DFT results

compound; space group; case; method; electron effective mass [m_e]
ordered Bi3CuSi0.5Ge0.5Se7; P3; -; r²SCAN; 0.40
Ti2Ni2AlBi; I-42d; -; r²SCAN; 0.79
BaBi2O4; R-3m; sheet, 2 layers; r2SCAN+D3(BJ); 1.41
SrCaSi; F-43m; -; vdW-DF-C09; 1.33
Cd5SSe4; I-4m2; -; SCAN+rVV10; 0.09
ordered Sn0.5Ge0.5Se; P2_1/c; two-dimensional crystal, 2-layer slab; HISS; 0.24
ordered K0.5Rb0.5LiTe; P4mm; -; PBEsol; 0.24
ordered Ba0.5Sr0.5TiO3; R3m; -; PBEsol; 0.77
ordered MgAg2Sn0.5Ge0.5Se4; C2; -; mBJ; 0.22
ScGaSi2O7; C2; -; r²SCAN; 0.76
BaInAlTe4; P4/nbm; -; PBEsol; 0.22
Al2Se5; C2/m; -; LDA; 0.25